Q: What does r²SCAN give for Pt2ZnGa (P4/mmm)?
A: The imaginary part of the dielectric constant due to interband transitions at 3 eV is 13 and the imaginary part of the dielectric constant due to interband transitions at 5 eV is 6.4.

Q: What does r²SCAN give for CaZn4 (I4/mmm, no. 139)?
A: The imaginary part of the dielectric constant due to interband transitions at 0.5 eV is 34, the imaginary part of the dielectric constant due to interband transitions at 0.75 eV is 46, the imaginary part of the dielectric constant due to interband transitions at 1 eV is 46, the imaginary part of the dielectric constant due to interband transitions at 1.25 eV is 41, the imaginary part of the dielectric constant due to interband transitions at 1.5 eV is 38 and the imaginary part of the dielectric constant due to interband transitions at 2 eV is 24.

Task: estimate the r²SCAN result for InPaTc (C2/m, no. 12).
Answer: imaginary part of the dielectric constant due to interband transitions at 3 eV 19 and imaginary part of the dielectric constant due to interband transitions at 5 eV 11

Q: What does r²SCAN give for CuNb3Rh4 (Pmma, no. 51)?
A: The imaginary part of the dielectric constant due to interband transitions at 3 eV is 24 and the imaginary part of the dielectric constant due to interband transitions at 5 eV is 12.

Q: What does r²SCAN give for AuBi3Zr5 (P63/mcm, no. 193)?
A: The imaginary part of the dielectric constant due to interband transitions at 3 eV is 12 and the imaginary part of the dielectric constant due to interband transitions at 5 eV is 15.

Task: estimate the r²SCAN result for BiNaRh (P4/nmm, no. 129).
Answer: imaginary part of the dielectric constant due to interband transitions at 0.5 eV 21, imaginary part of the dielectric constant due to interband transitions at 0.75 eV 21, imaginary part of the dielectric constant due to interband transitions at 1 eV 19, imaginary part of the dielectric constant due to interband transitions at 1.25 eV 11, imaginary part of the dielectric constant due to interband transitions at 1.5 eV 8.8 and imaginary part of the dielectric constant due to interband transitions at 2 eV 14

Task: estimate the r²SCAN result for AgAuIrLa2 (P4/nmm, no. 129).
Answer: imaginary part of the dielectric constant due to interband transitions at 3 eV 13 and imaginary part of the dielectric constant due to interband transitions at 5 eV 7.4

Q: What does r²SCAN give for La2MgPt3P4 (P-4m2)?
A: The imaginary part of the dielectric constant due to interband transitions at 0.5 eV is 56, the imaginary part of the dielectric constant due to interband transitions at 0.75 eV is 32, the imaginary part of the dielectric constant due to interband transitions at 1 eV is 20, the imaginary part of the dielectric constant due to interband transitions at 1.25 eV is 18, the imaginary part of the dielectric constant due to interband transitions at 1.5 eV is 16 and the imaginary part of the dielectric constant due to interband transitions at 2 eV is 14.